Simulation summary

When InAl3La4O4 (I4mm) is calculated with r²SCAN, the volume is 22.9 Å³ per atom.
We ran r²SCAN on the (10-10) surface of SrAu2AgZn2 (P-3m1) (3.9 Å film) and found that its mean distance to the nearest neighbour is 2.705 Å, its distance between the film's outermost nuclei is 2.477 Å and its shortest distance between two atoms is 2.615 Å.
When a film with its surfaces parallel to the (001) planes of Al5Se8 (about 10 Å thick, with Te for the outermost Se) is calculated with GGA-PBEsol, the mean distance to the nearest neighbour is 2.465 Å, the height between the outermost atoms is 8.911 Å and the distance from a replaced site to the nearest atom of the rest of the film is 2.665 Å.
When SnZnAu2Sr (I-4m2) is calculated with DFT-LDA, the density of states within about 0.2 eV of the Fermi level is 0.499 states/eV per atom.
We ran GGA-PBEsol on a (010) slab of WRb2F4Cl2 (C2/m) (12.3 Å film) and found that its surface energy is 0.28 J/m².
We ran PET-OMAD-S (machine-learned potential) on Ti2TaBi (P4/mmm) and found that its shear modulus (Hill average) is 39.61 GPa, its Young's modulus (Hill average) is 106.4 GPa, its elastic constant C11 is 155.1 GPa, its elastic constant C12 is 111.0 GPa, its elastic constant C13 is 79.98 GPa and its elastic constant C33 is 167.9 GPa.
When the point defect Sn_Hf (next to 2 S and 4 Se) in a sheet of Zr3Hf2S7Se3 (1 in 4) is calculated with HSE, the electron affinity is 5.38 eV.
We ran PET-OMAD-S (machine-learned potential) on InYSe2 (R-3m) and found that its bulk modulus is 40 GPa.